Pd5TlAs (space group P4/mmm), +2% uniaxial strain along [100] by PET-OMat-S (machine-learned potential) => strain energy 1.914 meV/atom, stress along the uniaxial loading direction (positive for tension) 1.785 GPa
GaAl2AsSb2 (space group Imm2) by mBJ => hole effective mass (harmonic mean over directions) 0.206 m0
CdZnGa4O8 (space group F-43m), -3.6% biaxial strain in the (110) plane by LDA (remark: doubtful) => hole effective mass (harmonic mean over directions) 1.761 m0
CdO, sheet by LDA => highest zone-center phonon frequency of the computed cell 460.4 cm-1
YGe2SbTe5 (space group P3m1), +1.6% uniaxial strain along [0001] by rev-vdW-DF2 => average volume per atom 30.5 Å³ per atom
InGaNSb (space group Cm) by PBE => theoretical bandgap energy 0.00 eV
Ni3AgAl4 (space group Cmmm), -1.5% biaxial strain in the (001) plane by PBEsol => average volume per atom 12.6 Å³ per atom
Zr6AlSiC4 (space group P-6m2) by PET-MAD-S 1.6 (machine-learned potential) => bulk modulus B 150 GPa
2H-tin disulfide (space group P-3m1), at 4.5 GPa by HSE06 => theoretical minimum direct energy gap 2.221 eV; vs expt.: SnS2 (CdI2 type (C6), P-3m1) at ambient pressure: smallest direct gap = 2.88 eV (direct transition, optical absorption)
TiZrN2 (space group P-6m2) by LDA => density of states within about 0.2 eV of the Fermi energy 0.261 states/eV per atom
NiCuAl4 (space group Cmmm) by PBEsol => density of states within about 0.2 eV of the Fermi energy 0.346 states/eV per atom
cubic strontium fluoride, +1% biaxial strain in the (110) plane, other dimensions held by PBE => theoretical bandgap energy 6.66 eV
CrB-type strontium monosilicide, +2.4% biaxial strain in the (100) plane, other dimensions held by PBE => density of states within about 0.2 eV of the Fermi energy 0.375 states/eV per atom, strain energy 9.413 meV/atom, average in-plane normal stress (+ tensile, − compressive) 2.126 GPa
KLiNb2O6 (space group C2), +0.8% biaxial strain in the (001) plane by PBEsol (remark: doubtful) => average electron effective mass 4.32 m0
Li2FCl (space group P4/mmm) by PBEsol => D_calc 2.235 g/cm^3, mean nearest-neighbor separation 2.297 angstrom, lattice parameter along the a axis 3.324 angstrom, cell length c 4.595 angstrom, mean bond length between the Li site and its 6 nearest neighbours 2.333 angstrom
4H-silicon carbide, started as P63mc (form 1) by r²SCAN => E_f -0.36 eV/atom; vs expt.: formation enthalpy = -66.6 kJ/mol (4H)
WMoCuAl5 (space group P4/mmm) by SevenNet-0 (machine-learned potential) => minimum optical phonon frequency ω_min at the Γ point (imaginary modes negative) 80.82 cm-1
PbSi5N8 (space group R-3m) by WC => theoretical minimum direct energy gap 0.921 eV
Hf3TiO8 (space group Amm2) by r²SCAN (remark: doubtful: it includes the strain energy of another functional's geometry) => E_f -3.59 eV/atom
YMnNbO6 (space group P312) by PBE+U => E_f -2.94 eV/atom
Lu3LaB (space group Pm-3m) by LDA => D_calc 9.300 g/cm^3, mean nearest-neighbor separation 2.674 angstrom, lattice parameter along the a axis 4.939 angstrom, mean bond length between the Lu site and its 2 nearest neighbours 2.469 angstrom
B2 NiAl (space group Pm-3m), on the lattice of NiMn by PBEsol => density of states within about 0.2 eV of the Fermi energy 0.410 states/eV per atom, average electron speed at the Fermi level 7.443 10⁵ m/s, max. atomic spin moment ms 0.000 μB
TlGaF4 (space group I-4m2) by LDA => average volume per atom 15.8 Å³ per atom
SnGeO4 (space group I-4m2) by PBE => lattice parameter along the a axis 3.921 angstrom, cell length c 9.817 angstrom, D_calc 5.619 g/cm^3, mean nearest-neighbor separation 1.946 angstrom